Relaxed structures from a DFT study of Co substituting for Ir at the coincidence interface of IrAl(110) with O-terminated α-quartz SiO2(0001)

They can include metastable forms and reference structures, such as a clean host or a free molecule. Learned potentials proposed many of the starting structures, and made any amorphous part.

A periodic cell (Al63CoIr62O72Si30, net moment 2.5 μB), relaxed in r2SCAN with the first 38 atoms held:
228
Lattice="0 8.4671 0 -14.9678 0 0 -0.5509 -0.9643 24.3807" pbc="T T T"
Al -13.237 5.798 0.03
Ir -11.654 3.869 0.143
Al -4.306 5.952 0.079
Ir -8.662 8.091 0.149
Ir -5.742 3.913 0.219
Ir -14.893 3.962 0.206
Ir -8.649 4.043 0.19
Ir -2.746 4.045 0.237
Ir -14.695 8.234 0.212
Ir -11.917 8.236 0.198
Ir -2.844 8.154 0.217
Ir -5.69 8.269 0.213
Si -12.215 1.579 21.498
Si -9.733 5.807 21.552
Si -14.733 5.739 21.717
Si -7.29 1.727 21.75
Si -2.18 1.705 21.793
Si -4.706 5.992 21.775
O -13.592 0.952 21.983
O -0.994 4.904 22.312
O -10.976 5.304 22.412
O -5.91 1.82 22.624
O -8.476 5.984 22.592
O -3.346 6.146 22.655
O -8.473 1.477 22.832
O -11.264 1.665 22.831
O -3.3 1.253 22.92
O -0.937 1.65 22.893
O -5.817 5.534 22.92
O -13.713 5.913 22.992
Al -14.182 0.908 23.604
Al -2.096 5.154 23.636
Al -4.886 0.878 23.799
Al -7.585 5.045 23.811
Al -10.874 5.057 24.145
Al -10.785 0.637 24.218
Al -1.925 0.715 24.338
Al -7.863 0.76 24.372
Al -13.238 3.764 2.091
Al -10.24 3.79 2.136
Al -10.267 8.014 2.076
Al -1.268 8.02 2.146
Ir -14.768 1.713 2.2
Ir -11.743 1.67 2.182
Ir -8.777 1.663 2.152
Ir -5.779 1.688 2.213
Ir -2.783 1.678 2.188
Al -7.263 3.802 2.173
Al -4.267 3.781 2.194
Al -1.297 3.815 2.226
Ir -14.744 5.907 2.188
Ir -11.763 5.902 2.157
Ir -8.781 5.915 2.183
Ir -5.781 5.914 2.197
Ir -2.767 5.938 2.238
Al -13.277 8.041 2.214
Al -7.261 8.008 2.168
Al -4.277 8.042 2.223
Al -13.252 1.691 4.247
Al -10.283 1.679 4.234
Al -13.271 5.915 4.244
Al -10.261 5.915 4.239
Al -7.287 5.92 4.249
Al -7.274 1.678 4.251
Al -4.275 1.686 4.268
Al -1.288 1.69 4.251
Ir -14.747 3.797 4.307
Ir -11.765 3.802 4.273
Ir -8.77 3.778 4.28
Ir -5.779 3.8 4.302
Ir -2.783 3.805 4.31
Al -4.276 5.925 4.265
Al -1.267 5.928 4.281
Ir -14.762 8.043 4.306
Ir -11.762 8.014 4.28
Ir -8.782 8.036 4.277
Ir -5.779 8.027 4.304
Ir -2.77 8.035 4.318
Ir -8.764 5.903 6.35
Ir -14.759 1.678 6.384
Ir -11.767 1.677 6.357
Ir -8.783 1.676 6.36
Ir -5.772 1.666 6.368
Ir -2.777 1.689 6.369
Al -13.271 3.803 6.422
Al -10.273 3.791 6.402
Al -7.255 3.794 6.416
Al -4.293 3.801 6.411
Al -1.262 3.805 6.432
Ir -14.757 5.925 6.392
Ir -11.773 5.905 6.362
Ir -5.779 5.92 6.37
Ir -2.772 5.913 6.382
Al -13.262 8.029 6.434
Al -10.286 8.028 6.396
Al -7.28 8.028 6.411
Al -4.256 8.033 6.433
Al -1.297 8.037 6.459
Ir -8.764 3.797 8.447
Ir -2.799 3.816 8.435
Al -10.247 5.92 8.435
Ir -8.786 8.031 8.435
Al -13.244 1.705 8.496
Al -10.303 1.67 8.524
Al -7.273 1.696 8.463
Al -4.253 1.678 8.523
Al -1.308 1.696 8.534
Ir -14.765 3.838 8.515
Ir -11.754 3.795 8.453
Ir -5.744 3.799 8.47
Al -7.257 5.895 8.531
Al -4.274 5.938 8.498
Ir -14.74 8.038 8.509
Ir -11.767 8.027 8.48
Ir -5.794 8.027 8.467
Ir -2.785 8.053 8.498
Al -13.303 5.918 8.561
Al -1.29 5.94 8.594
Ir -14.741 1.704 10.491
Ir -8.79 1.668 10.495
Ir -5.77 1.659 10.482
Ir -11.708 5.844 10.455
Ir -8.768 5.929 10.522
Al -7.314 -0.403 10.612
Ir -2.822 1.507 10.642
Ir -11.783 1.668 10.578
Al -10.261 3.792 10.63
Ir -5.761 5.872 10.556
Ir -2.828 6.149 10.589
Co -14.843 5.864 10.668
Ir -1.394 3.811 10.845
Ir -4.089 3.831 10.918
Ir -13.382 7.903 10.866
Al -7.229 3.626 11.145
Al -13.225 3.714 11.136
Al -10.369 7.911 11.132
Al -4.503 7.936 11.325
Al -1.06 -0.361 11.365
Al -7.255 5.886 12.53
Al -10.052 1.67 12.579
Al -4.581 1.82 12.605
Al -12.789 6.066 12.607
Al -2.158 5.164 12.802
Al -1.102 2.252 12.87
O -10.352 -0.058 13.007
O -7.527 4.158 13
O -13.183 4.306 12.96
O -4.839 0.015 13.103
O -1.124 0.316 13.128
O -2.249 3.653 13.811
O -9.509 2.594 13.913
O -2.028 6.479 13.946
O -6.85 6.864 13.854
O -14.757 2.476 13.988
O -12.082 6.669 14.044
O -4.538 2.467 14.186
Si -8.428 3.697 14.324
Si -5.819 -0.494 14.353
Si -13.76 3.641 14.386
Si -11.1 7.874 14.393
Si -1.374 7.844 14.48
O -6.67 0.753 14.911
Si -3.506 3.466 14.864
O -9.169 5.025 14.869
O -11.905 0.667 14.989
O -14.506 4.893 15.08
O -4.232 4.872 15.172
O -2.261 0.389 15.389
O -12.579 3.132 15.38
O -15.054 7.425 15.402
O -9.945 7.446 15.44
O -7.396 3.201 15.463
O -4.897 7.394 15.544
Si -12.064 1.789 16.139
Si -6.919 1.8 16.112
Si -9.456 6.05 16.09
O -2.822 2.884 16.197
Si -14.568 6.073 16.175
Si -4.477 6.027 16.279
Si -2.229 1.441 16.615
O -10.635 2.025 16.856
O -13.126 6.309 16.853
O -8.103 6.296 16.933
O -5.565 2.022 16.97
O -8.089 1.257 17.082
O -0.739 1.678 17.142
O -10.611 5.478 17.064
O -3.114 6.3 17.076
O -13.12 1.291 17.265
O -5.605 5.576 17.341
O -0.627 5.601 17.343
O -3.222 0.922 17.772
Si -9.493 1.448 17.849
Si -11.993 5.743 17.861
Si -7.059 5.723 18.017
Si -14.466 1.447 18.139
Si -2.016 5.798 18.134
Si -4.673 1.488 18.205
O -9.889 0.008 18.462
O -12.436 4.339 18.522
O -7.513 4.27 18.55
O -5.421 0.243 18.872
O -2.512 4.443 18.873
O -14.778 0.116 19.008
O -11.808 6.826 19.041
O -9.323 2.478 19.084
O -14.357 2.698 19.153
O -4.477 2.69 19.266
O -7.011 6.704 19.31
O -1.86 6.931 19.264
Si -10.808 -0.547 19.675
Si -8.441 3.656 19.722
Si -13.303 3.769 19.761
Si -3.513 3.78 19.949
Si -6.232 -0.54 20.003
Si -0.901 -0.497 20.027
O -11.604 0.688 20.305
O -9.393 4.777 20.349
O -14.104 4.987 20.443
O -1.883 0.637 20.646
O -4.481 4.88 20.638
O -7.244 0.464 20.74
O -9.941 7.249 20.85
O -12.379 3.066 20.874
O -7.491 3.084 20.908
O -2.628 3.073 21.111
O -5.17 7.375 21.107
O -15.149 7.221 21.246

A periodic cell (Al63CoIr62O72Si30, net moment 2.1 μB), relaxed in r2SCAN with the first 38 atoms held:
228
Lattice="0 8.4671 0 -14.9678 0 0 -0.5509 -0.9643 24.3807" pbc="T T T"
Al -13.237 5.798 0.03
Ir -11.654 3.869 0.143
Al -4.306 5.952 0.079
Ir -8.662 8.091 0.149
Ir -5.742 3.913 0.219
Ir -14.893 3.962 0.206
Ir -8.649 4.043 0.19
Ir -2.746 4.045 0.237
Ir -14.695 8.234 0.212
Ir -11.917 8.236 0.198
Ir -2.844 8.154 0.217
Ir -5.69 8.269 0.213
Si -12.215 1.579 21.498
Si -9.733 5.807 21.552
Si -14.733 5.739 21.717
Si -7.29 1.727 21.75
Si -2.18 1.705 21.793
Si -4.706 5.992 21.775
O -13.592 0.952 21.983
O -0.994 4.904 22.312
O -10.976 5.304 22.412
O -5.91 1.82 22.624
O -8.476 5.984 22.592
O -3.346 6.146 22.655
O -8.473 1.477 22.832
O -11.264 1.665 22.831
O -3.3 1.253 22.92
O -0.937 1.65 22.893
O -5.817 5.534 22.92
O -13.713 5.913 22.992
Al -14.182 0.908 23.604
Al -2.096 5.154 23.636
Al -4.886 0.878 23.799
Al -7.585 5.045 23.811
Al -10.874 5.057 24.145
Al -10.785 0.637 24.218
Al -1.925 0.715 24.338
Al -7.863 0.76 24.372
Al -13.239 3.766 2.092
Al -10.241 3.793 2.137
Al -10.268 8.017 2.075
Al -1.27 8.021 2.146
Ir -14.769 1.714 2.201
Ir -11.745 1.673 2.184
Ir -8.779 1.665 2.152
Ir -5.781 1.689 2.213
Ir -2.785 1.679 2.189
Al -7.266 3.804 2.174
Al -4.27 3.781 2.194
Al -1.299 3.815 2.227
Ir -14.746 5.907 2.188
Ir -11.764 5.903 2.157
Ir -8.783 5.918 2.182
Ir -5.784 5.915 2.196
Ir -2.77 5.938 2.238
Al -13.278 8.043 2.213
Al -7.262 8.01 2.168
Al -4.279 8.043 2.223
Al -10.286 1.685 4.236
Al -13.271 5.918 4.242
Al -10.262 5.919 4.24
Al -13.255 1.694 4.252
Al -7.277 1.682 4.251
Al -4.277 1.686 4.27
Al -1.289 1.691 4.254
Ir -14.748 3.797 4.308
Ir -11.769 3.808 4.279
Ir -8.775 3.783 4.28
Ir -5.782 3.801 4.302
Ir -2.788 3.804 4.309
Al -7.293 5.923 4.252
Al -4.283 5.926 4.263
Al -1.27 5.929 4.28
Ir -14.764 8.046 4.306
Ir -11.764 8.018 4.28
Ir -8.785 8.041 4.277
Ir -5.784 8.028 4.304
Ir -2.773 8.036 4.318
Ir -14.761 1.681 6.391
Ir -11.768 1.684 6.367
Ir -8.786 1.687 6.358
Ir -5.775 1.667 6.369
Ir -2.781 1.686 6.374
Al -13.273 3.807 6.432
Al -10.287 3.804 6.41
Al -7.258 3.8 6.409
Al -4.298 3.8 6.416
Al -1.271 3.803 6.423
Ir -14.757 5.926 6.387
Ir -11.774 5.92 6.363
Ir -8.774 5.907 6.354
Ir -5.786 5.921 6.373
Ir -2.782 5.911 6.373
Al -13.268 8.037 6.43
Al -10.281 8.037 6.389
Al -7.288 8.031 6.414
Al -4.266 8.031 6.431
Al -1.296 8.039 6.461
Ir -8.772 3.814 8.437
Ir -2.796 3.826 8.435
Ir -8.798 8.042 8.435
Al -13.256 1.731 8.507
Al -10.308 1.697 8.52
Al -7.275 1.701 8.457
Al -4.256 1.682 8.524
Al -1.304 1.689 8.545
Ir -14.79 3.834 8.503
Ir -5.756 3.8 8.471
Ir -11.769 3.862 8.485
Al -10.273 5.944 8.472
Al -7.275 5.904 8.538
Al -4.284 5.936 8.504
Al -1.295 5.951 8.545
Ir -14.738 8.038 8.506
Ir -11.775 8.033 8.486
Ir -5.803 8.023 8.471
Ir -2.799 8.04 8.489
Al -13.298 5.919 8.568
Co -11.726 5.878 10.433
Ir -5.774 1.642 10.481
Ir -14.744 1.655 10.513
Ir -8.78 1.682 10.487
Ir -8.812 5.957 10.535
Al -7.324 -0.404 10.618
Ir -2.837 1.447 10.639
Ir -11.771 1.781 10.583
Al -10.193 3.83 10.604
Ir -14.804 5.896 10.635
Ir -5.778 5.851 10.557
Ir -2.806 6.082 10.575
Ir -13.142 7.964 10.804
Ir -1.448 3.732 10.882
Ir -4.11 3.783 10.901
Al -13.429 3.718 11.15
Al -10.42 7.938 11.11
Al -7.213 3.623 11.166
Al -4.503 7.89 11.318
Al -1.052 -0.395 11.374
Al -7.311 5.892 12.535
Al -9.972 1.67 12.583
Al -4.557 1.788 12.6
Al -13.002 6.109 12.555
Al -2.043 5.176 12.81
Al -1.022 2.219 12.876
O -13.085 4.289 12.938
O -10.367 -0.037 12.993
O -7.504 4.151 13.015
O -4.838 -0.008 13.092
O -1.077 0.304 13.137
O -2.187 3.676 13.828
O -9.468 2.569 13.942
O -12.17 6.711 13.939
O -6.865 6.867 13.853
O -14.686 2.484 13.993
O -2.016 6.49 13.958
O -4.472 2.452 14.17
Si -5.818 -0.505 14.346
Si -8.399 3.688 14.339
Si -11.156 7.872 14.347
Si -13.683 3.652 14.371
Si -1.355 7.847 14.493
O -6.649 0.76 14.902
Si -3.462 3.473 14.852
O -9.159 5.009 14.869
O -11.931 0.665 14.985
O -14.447 4.921 15.026
O -4.224 4.859 15.165
O -2.245 0.4 15.387
O -12.529 3.152 15.396
O -15.036 7.431 15.413
O -10.015 7.402 15.397
O -7.367 3.203 15.482
O -4.89 7.383 15.531
Si -12.043 1.787 16.139
Si -6.896 1.794 16.116
Si -9.47 6.043 16.076
O -2.799 2.893 16.2
Si -14.547 6.066 16.16
Si -4.475 6.015 16.267
Si -2.21 1.45 16.617
O -10.605 2.001 16.84
O -13.113 6.301 16.852
O -8.118 6.315 16.916
O -5.54 2.011 16.966
O -8.063 1.241 17.085
O -0.716 1.672 17.136
O -10.603 5.46 17.069
O -3.117 6.287 17.075
O -13.096 1.31 17.277
O -5.618 5.576 17.319
O -0.624 5.571 17.302
O -3.198 0.927 17.777
Si -9.47 1.439 17.847
Si -11.982 5.738 17.864
Si -7.069 5.738 17.998
Si -14.449 1.455 18.142
Si -2 5.794 18.116
Si -4.65 1.49 18.207
O -9.873 0.004 18.467
O -12.427 4.338 18.53
O -7.521 4.288 18.544
O -5.397 0.25 18.885
O -2.488 4.451 18.883
O -14.752 0.129 19.021
O -11.799 6.829 19.037
O -9.311 2.478 19.074
O -14.358 2.71 19.154
O -1.825 6.942 19.227
O -4.461 2.702 19.257
O -7.01 6.723 19.287
Si -10.801 -0.545 19.675
Si -8.438 3.66 19.718
Si -13.3 3.772 19.766
Si -3.5 3.788 19.948
Si -6.228 -0.535 19.998
Si -0.888 -0.49 20.022
O -11.6 0.691 20.304
O -9.395 4.775 20.35
O -14.099 4.994 20.442
O -1.88 0.637 20.644
O -4.473 4.884 20.635
O -7.243 0.467 20.736
O -12.38 3.067 20.879
O -7.488 3.084 20.903
O -9.94 7.25 20.853
O -2.625 3.074 21.113
O -5.177 7.372 21.107
O -15.153 7.219 21.246

A slab (Al63CoIr62O72Si30, net moment 1.8 μB), relaxed in r2SCAN with the first 38 atoms held:
228
Lattice="0 8.4671 0 -14.9678 0 0 0 0 37.18" pbc="T T F"
Si -12.215 1.579 15.008
Si -9.733 5.807 15.061
Si -14.733 5.739 15.227
Si -7.29 1.727 15.259
Si -2.18 1.705 15.303
Si -4.706 5.992 15.285
O -13.592 0.952 15.493
O -0.994 4.904 15.822
O -10.976 5.304 15.922
O -5.91 1.82 16.134
O -8.476 5.984 16.102
O -3.346 6.146 16.165
O -8.473 1.477 16.342
O -11.264 1.665 16.34
O -3.3 1.253 16.43
O -0.937 1.65 16.403
O -5.817 5.534 16.43
O -13.713 5.913 16.502
Al -14.182 0.908 17.114
Al -2.096 5.154 17.146
Al -4.886 0.878 17.309
Al -7.585 5.045 17.321
Al -10.785 0.637 17.728
Al -10.874 5.057 17.655
Al -1.925 0.715 17.847
Al -7.863 0.76 17.882
Al -13.788 4.834 17.921
Ir -12.205 2.905 18.034
Al -4.857 4.988 17.969
Ir -9.213 7.127 18.039
Ir -6.293 2.949 18.109
Ir -0.476 2.998 18.096
Ir -9.199 3.079 18.081
Ir -3.297 3.081 18.127
Ir -3.395 7.19 18.108
Ir -12.468 7.272 18.088
Ir -6.241 7.305 18.103
Ir -0.278 7.27 18.103
O -8.782 2.974 6.512
O -11.351 7.251 6.539
O -6.068 7.251 6.507
O -13.939 2.915 6.644
O -3.561 3.073 6.628
O -1.344 7.324 6.619
O -4.602 2.249 7.548
O -7.073 6.504 7.526
O -12.173 6.411 7.647
O -2.258 6.452 7.623
O -9.659 2.238 7.652
O -14.81 2.132 7.754
Si -8.687 3.485 8.043
Si -11.264 7.683 8.095
Si -6.127 7.717 8.053
Si -13.86 3.381 8.191
Si -3.711 3.448 8.193
Si -1.346 7.67 8.198
O -6.766 0.636 8.502
O -9.306 4.87 8.517
O -11.972 0.528 8.652
O -14.52 4.74 8.696
O -4.416 4.789 8.687
O -2.05 0.506 8.785
O -7.415 3.15 8.979
O -9.953 7.38 8.991
O -12.584 3.052 9.119
O -4.96 7.347 9.105
O -0.108 7.288 9.157
O -2.579 3.051 9.274
Si -6.921 1.759 9.642
Si -9.426 6.001 9.656
Si -12.031 1.679 9.777
Si -14.522 5.912 9.802
Si -4.468 5.964 9.784
Si -2.071 1.652 9.913
O -10.563 1.951 10.393
O -5.516 2.027 10.405
O -13.037 6.183 10.368
O -3.012 6.206 10.443
O -7.993 6.26 10.368
O -0.609 1.882 10.55
O -8.013 1.249 10.714
O -10.497 5.495 10.756
O -13.052 1.202 10.944
O -0.546 5.468 11.014
O -5.508 5.553 10.954
O -3.105 1.203 11.084
Si -9.444 1.413 11.431
Si -11.936 5.699 11.454
Si -7.002 5.727 11.534
Si -4.59 1.521 11.633
Si -2.014 5.739 11.629
Si -14.474 1.466 11.662
O -9.861 8.439 12.018
O -12.391 4.293 12.091
O -7.498 4.297 12.092
O -5.231 0.207 12.312
O -2.578 4.404 12.344
O -14.941 0.13 12.437
O -9.311 2.476 12.638
O -11.838 6.823 12.606
O -14.354 2.674 12.726
O -1.957 6.905 12.743
O -4.506 2.667 12.772
O -6.984 6.783 12.764
Si -10.816 7.914 13.216
Si -8.434 3.673 13.255
Si -13.298 3.753 13.312
Si -6.139 7.972 13.447
Si -3.546 3.759 13.459
Si -0.986 7.942 13.508
O -11.605 0.706 13.805
O -9.402 4.803 13.839
O -14.095 4.983 13.963
O -7.147 0.54 14.161
O -1.943 0.604 14.17
O -4.498 4.86 14.161
O -12.371 3.077 14.431
O -9.95 7.266 14.4
O -7.51 3.117 14.465
O -2.626 3.065 14.602
O -5.148 7.372 14.591
O -0.203 7.2 14.695
Ir -9.327 0.695 20.049
Al -13.787 2.794 19.977
Al -10.788 2.821 20.025
Al -10.815 7.044 19.961
Al -1.823 7.047 20.03
Ir -12.289 0.702 20.077
Ir -6.335 0.717 20.11
Ir -3.339 0.709 20.079
Ir -0.349 0.743 20.089
Al -7.813 2.833 20.064
Al -4.823 2.809 20.082
Al -1.85 2.843 20.113
Ir -12.31 4.932 20.052
Ir -9.329 4.947 20.083
Ir -6.336 4.945 20.095
Ir -0.327 4.938 20.077
Ir -3.323 4.965 20.133
Al -7.814 7.038 20.058
Al -13.822 7.07 20.1
Al -4.831 7.07 20.111
Al -13.792 0.719 22.129
Al -10.83 0.708 22.133
Al -7.833 0.706 22.142
Al -1.841 0.713 22.13
Al -13.817 4.938 22.127
Al -10.805 4.943 22.134
Al -4.828 0.71 22.157
Ir -12.31 2.831 22.171
Ir -9.32 2.807 22.186
Ir -6.333 2.824 22.209
Ir -3.339 2.827 22.202
Ir -0.327 2.819 22.194
Al -7.838 4.946 22.155
Al -4.836 4.946 22.156
Al -1.82 4.948 22.164
Ir -12.304 7.041 22.177
Ir -9.332 7.063 22.184
Ir -6.335 7.051 22.205
Ir -3.325 7.054 22.209
Ir -0.342 7.068 22.185
Ir -12.31 0.705 24.272
Ir -9.328 0.702 24.286
Ir -6.338 0.692 24.273
Ir -3.33 0.689 24.257
Ir -0.325 0.699 24.258
Al -13.809 2.827 24.296
Al -10.824 2.82 24.285
Al -7.819 2.825 24.306
Al -4.826 2.819 24.302
Al -1.832 2.817 24.289
Ir -12.314 4.933 24.269
Ir -9.32 4.932 24.281
Ir -6.327 4.941 24.298
Ir -3.331 4.927 24.285
Ir -0.335 4.943 24.277
Al -4.821 7.046 24.306
Al -13.804 7.055 24.277
Al -10.823 7.058 24.296
Al -7.835 7.051 24.293
Al -1.832 7.051 24.314
Al -13.82 0.695 26.41
Al -10.827 0.705 26.445
Al -7.819 0.708 26.409
Al -4.862 0.688 26.366
Al -1.784 0.686 26.369
Ir -3.325 2.744 26.359
Ir -12.307 2.818 26.375
Ir -9.326 2.82 26.383
Ir -6.326 2.82 26.371
Ir -0.333 2.825 26.356
Al -10.823 4.946 26.386
Al -7.82 4.933 26.444
Al -4.783 4.917 26.44
Al -1.876 4.926 26.42
Al -13.813 4.951 26.429
Ir -6.343 7.045 26.385
Ir -0.314 7.047 26.365
Ir -12.317 7.065 26.364
Ir -9.323 7.059 26.383
Ir -3.334 7.061 26.371
Ir -3.328 0.632 28.368
Ir -12.34 0.744 28.494
Ir -9.324 0.72 28.503
Ir -6.264 0.729 28.467
Ir -0.373 0.744 28.468
Ir -12.323 4.933 28.453
Ir -9.319 4.951 28.492
Ir -6.318 4.973 28.502
Ir -0.36 4.964 28.457
Ir -3.325 5.176 28.529
Al -10.871 7.01 28.541
Al -13.867 2.814 28.581
Al -7.773 2.776 28.552
Al -10.829 2.891 28.569
Al -7.81 7.149 28.575
Al -4.903 7.091 28.634
Al -1.708 7.096 28.609
Co -13.82 7.129 28.731
Ir -4.667 2.925 28.772
Ir -1.979 2.919 28.767
Al -13.808 5.215 30.323
Al -10.848 0.688 30.354
Al -4.745 1.15 30.426
Al -1.885 1.139 30.421
Al -7.842 4.969 30.382
Al -3.314 3.599 30.68

A slab (Al63CoIr62O72Si30, net moment 2.1 μB), relaxed in r2SCAN with the first 38 atoms held:
228
Lattice="0 8.4671 0 -14.9678 0 0 0 0 37.18" pbc="T T F"
Si -12.215 1.579 15.008
Si -9.733 5.807 15.061
Si -14.733 5.739 15.227
Si -7.29 1.727 15.259
Si -2.18 1.705 15.303
Si -4.706 5.992 15.285
O -13.592 0.952 15.493
O -0.994 4.904 15.822
O -10.976 5.304 15.922
O -5.91 1.82 16.134
O -8.476 5.984 16.102
O -3.346 6.146 16.165
O -8.473 1.477 16.342
O -11.264 1.665 16.34
O -3.3 1.253 16.43
O -0.937 1.65 16.403
O -5.817 5.534 16.43
O -13.713 5.913 16.502
Al -14.182 0.908 17.114
Al -2.096 5.154 17.146
Al -4.886 0.878 17.309
Al -7.585 5.045 17.321
Al -10.785 0.637 17.728
Al -10.874 5.057 17.655
Al -1.925 0.715 17.847
Al -7.863 0.76 17.882
Al -13.788 4.834 17.921
Ir -12.205 2.905 18.034
Al -4.857 4.988 17.969
Ir -9.213 7.127 18.039
Ir -6.293 2.949 18.109
Ir -0.476 2.998 18.096
Ir -9.199 3.079 18.081
Ir -3.297 3.081 18.127
Ir -3.395 7.19 18.108
Ir -12.468 7.272 18.088
Ir -6.241 7.305 18.103
Ir -0.278 7.27 18.103
O -8.784 2.973 6.512
O -11.351 7.251 6.539
O -6.068 7.252 6.506
O -13.94 2.916 6.643
O -3.562 3.072 6.627
O -1.344 7.323 6.619
O -4.602 2.25 7.548
O -7.073 6.504 7.526
O -12.173 6.411 7.646
O -2.258 6.452 7.623
O -9.66 2.238 7.652
O -14.81 2.133 7.753
Si -8.688 3.485 8.042
Si -11.264 7.684 8.095
Si -6.127 7.718 8.052
Si -13.861 3.382 8.19
Si -3.712 3.448 8.192
Si -1.346 7.67 8.198
O -6.766 0.637 8.501
O -9.306 4.87 8.516
O -11.972 0.529 8.651
O -14.521 4.74 8.696
O -4.415 4.789 8.686
O -2.05 0.507 8.784
O -7.416 3.151 8.978
O -9.954 7.381 8.991
O -12.585 3.053 9.118
O -4.96 7.347 9.104
O -0.108 7.289 9.157
O -2.58 3.051 9.273
Si -6.921 1.76 9.642
Si -9.426 6.001 9.655
Si -12.031 1.679 9.776
Si -14.523 5.912 9.802
Si -4.468 5.965 9.783
Si -2.072 1.652 9.912
O -10.564 1.951 10.393
O -5.517 2.027 10.405
O -13.037 6.183 10.368
O -3.012 6.207 10.443
O -7.994 6.26 10.367
O -0.61 1.883 10.55
O -8.013 1.249 10.713
O -10.498 5.494 10.755
O -13.053 1.202 10.943
O -0.546 5.468 11.014
O -5.508 5.553 10.953
O -3.106 1.203 11.082
Si -9.444 1.414 11.431
Si -11.936 5.699 11.453
Si -7.003 5.727 11.533
Si -4.59 1.521 11.633
Si -2.014 5.74 11.629
Si -14.475 1.466 11.661
O -9.861 8.439 12.018
O -12.391 4.293 12.091
O -7.498 4.297 12.092
O -5.232 0.207 12.311
O -2.579 4.404 12.344
O -14.943 0.13 12.436
O -9.311 2.477 12.638
O -11.837 6.823 12.606
O -14.354 2.673 12.726
O -1.957 6.905 12.743
O -4.506 2.667 12.772
O -6.984 6.783 12.764
Si -10.816 7.914 13.216
Si -8.434 3.673 13.255
Si -13.298 3.753 13.312
Si -6.14 7.972 13.447
Si -3.546 3.759 13.459
Si -0.986 7.942 13.508
O -11.605 0.705 13.804
O -9.402 4.803 13.839
O -14.095 4.983 13.963
O -7.147 0.54 14.161
O -1.944 0.604 14.17
O -4.498 4.86 14.161
O -12.371 3.077 14.431
O -9.95 7.266 14.4
O -7.51 3.116 14.464
O -2.626 3.065 14.601
O -5.148 7.372 14.591
O -0.203 7.199 14.694
Al -13.788 2.794 19.976
Al -10.786 2.821 20.023
Al -10.814 7.045 19.961
Al -1.823 7.048 20.029
Ir -12.287 0.703 20.076
Ir -9.325 0.694 20.052
Ir -6.334 0.718 20.112
Ir -3.339 0.709 20.081
Ir -0.35 0.743 20.087
Al -7.813 2.833 20.064
Al -4.823 2.809 20.083
Al -1.85 2.843 20.113
Ir -12.309 4.931 20.05
Ir -9.328 4.948 20.083
Ir -6.336 4.946 20.095
Ir -0.328 4.938 20.075
Ir -3.324 4.966 20.132
Al -7.813 7.039 20.06
Al -13.822 7.07 20.099
Al -4.831 7.072 20.112
Al -13.794 0.718 22.128
Al -10.828 0.707 22.132
Al -7.828 0.706 22.148
Al -1.841 0.715 22.132
Al -13.817 4.939 22.122
Al -10.804 4.944 22.132
Al -4.828 0.711 22.163
Ir -12.308 2.83 22.167
Ir -9.318 2.808 22.186
Ir -6.334 2.827 22.208
Ir -3.339 2.829 22.202
Ir -0.328 2.819 22.19
Al -7.838 4.949 22.155
Al -4.836 4.949 22.157
Al -1.82 4.949 22.162
Ir -12.302 7.042 22.173
Ir -9.331 7.064 22.188
Ir -6.334 7.053 22.207
Ir -3.325 7.057 22.211
Ir -0.343 7.069 22.181
Ir -12.307 0.702 24.265
Ir -9.326 0.703 24.29
Ir -6.331 0.692 24.28
Ir -3.326 0.701 24.267
Ir -0.332 0.703 24.254
Al -13.805 2.823 24.287
Al -10.821 2.82 24.285
Al -7.816 2.824 24.306
Al -4.831 2.822 24.296
Al -1.837 2.819 24.3
Ir -12.312 4.934 24.26
Ir -9.32 4.934 24.284
Ir -6.329 4.947 24.296
Ir -3.33 4.929 24.283
Ir -0.337 4.936 24.265
Al -13.807 7.055 24.265
Al -10.828 7.058 24.303
Al -7.835 7.056 24.302
Al -4.817 7.052 24.311
Al -1.825 7.055 24.312
Ir -0.338 2.822 26.347
Al -13.82 0.719 26.391
Al -10.825 0.704 26.445
Al -7.813 0.712 26.412
Al -4.844 0.697 26.391
Al -1.787 0.71 26.4
Ir -12.297 2.808 26.364
Ir -9.317 2.824 26.384
Ir -6.322 2.832 26.369
Ir -3.366 2.785 26.378
Al -13.81 4.932 26.397
Al -10.831 4.948 26.383
Al -7.822 4.94 26.447
Al -4.797 4.938 26.43
Al -1.865 4.929 26.42
Ir -6.339 7.049 26.39
Ir -12.347 7.07 26.374
Ir -9.331 7.06 26.393
Ir -3.313 7.068 26.364
Ir -0.301 7.057 26.359
Ir -3.295 0.62 28.409
Ir -12.33 4.878 28.419
Ir -0.339 4.867 28.407
Ir -9.322 0.718 28.504
Ir -6.262 0.698 28.462
Ir -12.334 0.781 28.495
Ir -0.342 0.811 28.487
Al -7.747 2.772 28.549
Co -1.932 2.902 28.547
Ir -9.336 4.965 28.489
Ir -6.32 4.993 28.495
Ir -3.311 5.137 28.492
Al -13.837 2.821 28.619
Al -10.81 2.887 28.569
Al -10.946 7.006 28.562
Al -7.815 7.145 28.575
Al -4.843 7.074 28.626
Al -1.637 7.07 28.645
Ir -4.722 2.916 28.8
Ir -13.855 7.109 28.813
Al -13.827 5.31 30.347
Al -10.835 0.712 30.367
Al -4.718 1.145 30.397
Al -1.822 1.302 30.379
Al -7.846 4.956 30.357
Al -3.177 3.618 30.541
